Q: What does r2SCAN meta-GGA give for a neutral C vacancy (next to 4 Ta and 2 Zr) in ZrTa3C4 (I4/mmm) (32-atom cell)?
A: The DOS within ~0.4 eV of EF is 0.298 states/eV per atom.

Q: What does BEEF-vdW give for Cu(Pd)× (4-fold site) in Pd₃CuO₆ (Cmmm, No. 65) (30 atoms/cell)?
A: The DOS within ~0.4 eV of EF is 0.346 states/eV per atom.

Task: estimate the r2SCAN meta-GGA result for a neutral Zr-on-Hf antisite (site 4 of 4) in Hf4ZrS8Te2 (P3m1) (45-atom cell) (remark: doubtful).
Answer: DOS within ~0.4 eV of EF 0.210 states/eV per atom

Task: estimate the GGA-PBEsol result for Pt(Ni) in Y₂NiZn (Fm-3m, No. 225) (1 out of 8).
Answer: DOS within ~0.4 eV of EF 0.698 states/eV per atom

Task: estimate the GGA-PBEsol result for Ti(V) in NbV₂Ga₂ (P4/mbm, No. 127) (1 out of 12).
Answer: DOS within ~0.4 eV of EF 0.617 states/eV per atom

Q: What does HSE06 hybrid DFT give for Cu₅Hg₂Ga (Fmmm, No. 69)?
A: The DOS within ~0.4 eV of EF is 0.199 states/eV per atom.

Task: estimate the GGA-PBEsol result for O(N) (site 1 of 2) in Ta₃CN₂ (P-6m2, No. 187) (1 out of 16).
Answer: DOS within ~0.4 eV of EF 0.336 states/eV per atom

Task: estimate the vdW-DF3-opt2 result for Pb(Mo) in Ti₃Mo₃Al₂ (R32, No. 155) (1 out of 12).
Answer: DOS within ~0.4 eV of EF 1.001 states/eV per atom

Q: What does TASK give for Nᵢ× in CaScS₂ (R-3m, No. 166) (28 atoms/cell)?
A: The DOS within ~0.4 eV of EF is 0.329 states/eV per atom.

Q: What does r²SCAN+SOC give for P(N) (site 2 of 5) in Zr₅Ti₃N₈ (P4/mmm, No. 123) (12.5% P doping)?
A: The DOS within ~0.4 eV of EF is 0.413 states/eV per atom.

Task: estimate the rev-vdW-DF2 result for Sb(Sn) in TiSn₂S₆ (P-31m, No. 162) (25% Sb doping).
Answer: DOS within ~0.4 eV of EF 0.270 states/eV per atom

Q: What does r²SCAN+rVV10 give for In(Mn) in L21 MnCo₂Si (1 out of 8)?
A: The DOS within ~0.4 eV of EF is 0.322 states/eV per atom, the total spin magnetic moment of the cell is 36.01 Bohr magnetons and the max. atomic spin moment ms is 3.199 Bohr magnetons.